Simulation summary

[r2SCAN+rVV10] PKU-5 (Al4B6O15): compression modulus = 114 GPa
[DFT (r2SCAN)] Fe1 N2 Zr4 in Cmcm, orthorhombic: surface energy γ of the lowest-energy face in its most stable termination = 1.85 J/m²
[DFT (r2SCAN)] B2 YRh in Pm-3m, cubic, isolated P impurity: solution energy of P on the Rh site = -1.81 eV, solution energy of P on the Rh site at saturation = 1.60 eV, change in supercell volume on replacing one rhodium atom with phosphorus = 1.8 Å³, binding energy between a vacancy and substitutional phosphorus on the rhodium site = 0.27 eV
[RPBE] (11-22) Bi1 Co2 O6 surface in P-31m, trigonal (remark: relaxed again to a volume 10% larger than its try's): energy of hydrogen adsorption with the revised Perdew–Burke–Ernzerhof (RPBE) functional = -1.74 eV, OOH adsorption energy (RPBE) = 4.494 eV, relative adsorption energy Ead(H) − Ead(OOH) at the RPBE level = -6.23 eV